Simulation summary

Formula; Symmetry; Case; Method; Remark; Result
one He atom on free-standing graphene with a 16-atom hole (four rings, fused as in pyrene) whose 10 rim atoms each carry one F; -; -; rev-vdW-DF2 on r2SCAN+rVV10 geometries; r2SCAN+rVV10 missed its lab check on the few such cases measured; adsorption energy (in its physisorption well, negative if bound) -0.030 eV
wurtzite-structure AlN containing 4.17 at.% gallium and 4.17 at.% lanthanum relative to total cations; -; stress-free, one quasi-random Al44Ga2La2N48 cell; HSE06 on r2SCAN+rVV10 geometries; this method missed its lab check; calculated band gap (counting any defect levels) 4.64 eV
SiO2/4H-SiC(11-20); -; "added Si atom (bonded to 3 C at 1.88 to 1.95 Å and 1 Si at 2.58 Å; 2.6 Å into the 4H-SiC from the interface) at Si on C's site (charge +2; 2.6 Å into the 4H-SiC from the interface) in a stack"; HSE06 ΔSCF; "atoms' shifts narrowly missed their lab check; one small model of the interface; includes a wider rearrangement of the stack; atoms move off their sites; the frozen core made Si's shifts 12% too large in test molecules; not converged with the cell's size"; core-level Si 2p binding-energy shift (relative to the mean line inside the 4H-SiC without the defect) 0.50 eV
H-terminated AlN(0001); -; reaction AlCH3(g) + H* → AlH(CH3)* (insertion in a surface bond) at a surface Al atom, H on three top atoms in four, 1.00 nm² cell; rev-vdW-DF2//r2SCAN+rVV10; not checked against measurements; "activation barrier (from the adsorbed state) 1.37 eV; transition-state energy (relative to the separated reactants) -1.58 eV; reverse barrier 1.03 eV"
molybdenum; Im-3m; freestanding 1.18 nm (111) film, 13 atomic layers, with 5.8 N atoms/nm² adsorbed in an ordered layer on the top face, 300 K, current along [1-21]; PBEsol on rescaled r2SCAN geometries; not checked against measurements; "ballistic conductance per width 7.15 G₀/nm; ballistic conductance per cross-sectional area 0.472 ×10¹⁵ S/m²; ratio to the bulk's ballistic conductance per area 0.369; ratio to the bulk's conductivity (at the same constant relaxation time) 0.119; ratio to the clean film's ballistic conductance (along the same crystal direction) 0.931"
reaction IrF6* + Si* → IrF5* + SiF* on Si-terminated IrSi(011) (axes b < a < c) precovered with 7.6 Si per nm²; -; 1.57 nm² cell; r2SCAN+rVV10//rev-vdW-DF2; "the same calculation in rev-vdW-DF2 missed its lab check on clean surfaces' barriers; the surface itself rearranges; an adsorbed state may be short-lived; it may split as it lands; only an estimate, as no saddle converged; the top lies below the separated reactants or products"; activation barrier from the separately adsorbed reactants -0.32 eV
HCOOH* → CHOH* + O* on Ru(0001) precovered with 11.8 F/nm²; -; 1.02 nm² cell; harmonic transition-state theory on optB88-vdW//rev-vdW-DF2; the same calculation in rev-vdW-DF2 missed its lab check on clean surfaces' barriers; "log10 of the forward rate constant in s⁻¹ (200 °C) -6.8; log10 of the forward rate constant in s⁻¹ (300 °C) -3.6; log10 of the forward rate constant in s⁻¹ (400 °C) -1.3; log10 of the backward rate constant in s⁻¹ (300 °C, per site at unit coverages) 8.5; log10 of the reaction probability per collision from the gas (300 °C, if the layer doesn't block it) -8.8"
S on Si's site near the interface of SiO2 on Si(001); -; 4.0 Å into the Si from interface 1; HISS; "one site in one model; the same calculation in HSE06 missed its lab check"; "transition level above valence band of Si (+2/+1) 0.28 eV; transition level above valence band of Si (+1/0) 1.22 eV"
amorphous hydrogenated silicon carbonitride (a-SiCN:H) containing 21 at.% hydrogen (Si46N32C26H28 model); -; reaction Si-C + H2 → Si-H + H-C of one molecule with one Si-C bond, at one 1.9 Å bond picked for a low product, with the attacked Si bonded to 2 N and 2 C, and the leaving C to 3 Si at angles of 110° and 117° to the bond; r2SCAN+rVV10; "this method missed its lab check on reaction energies; the glass is a bond-switching model; other bonds change too; this glass's gap and easiest reactions may be those of defects"; reaction energy (from the free gas and the empty glass, negative if favourable) -1.49 eV
bare (110) face of GaAs; -; "Cl atom (bonded to Ti; one of 2 alike) of intact adsorbed TiCl4, coverage 0.74 per nm²"; r2SCAN+rVV10; -; "bond length Cl-Ti 2.21 Å; height above the adsorbate-free surface's top heavy atom 2.9 Å"
Cl diffusion along the Σ5 (210)[001] symmetric tilt grain boundary in fcc Ir; -; -; RPBE; the same calculation in r2SCAN missed its lab check; "migration barrier of the pair of substitutional Cl and a vacancy on Ir sites (along [001]) 2.07 eV; migration barrier of the pair of substitutional Cl and a vacancy on Ir sites (along [1-20]) 2.46 eV; migration barrier of the Cl interstitial or interstitialcy (along [001]) 0.68 eV; migration barrier of the Cl interstitial or interstitialcy (along [1-20]) 1.30 eV"
cubic Sc2O3; Ia-3; Zr on Sc's site next to Zr on Sc's site, in its lowest form at each charge; DD-r2SCAN; "the pair may not be bound; not checked against measurements"; "relaxation volume (charge +2, Fermi level at the valence band top) 4.2 Å³; relaxation volume (charge +2, Fermi level at the conduction band bottom) 6.9 Å³; slope of the formation energy with tensile biaxial strain in the (001) plane (charge +2, Fermi level at the valence band top, minimum over orientations) -59 meV/%; slope of the formation energy with tensile biaxial strain in the (001) plane (charge +2, Fermi level at the valence band top, maximum over orientations) -53 meV/%; slope of the formation energy with tensile strain under uniaxial stress along [110] (charge +2, Fermi level at the valence band top, minimum over orientations) -25 meV/%; slope of the formation energy with tensile strain under uniaxial stress along [110] (charge +2, Fermi level at the valence band top, maximum over orientations) -19 meV/%"